DFT results

F transport along the Σ9 (221) symmetric [1-10]-tilt grain boundary in face-centered cubic Ir
functional: DFT (r2SCAN)
remark: this method missed its lab check
segregation energy relative to the most stable site in bulk Ir (negative = favourable): -1.78 eV

migration of nitrogen in the plane of the coincidence interface between Ir(111) and the Ti-terminated (111) face of TiN, 16:13 coincidence cell, rotation angle 13.9°, TiN strained by 0.8% and 0.8%
functional: DFT (PBEsol)
remark: the same calculation in r2SCAN missed its lab check; an idealized interface
segregation energy relative to the most stable site in bulk Ir (negative = favourable): -2.82 eV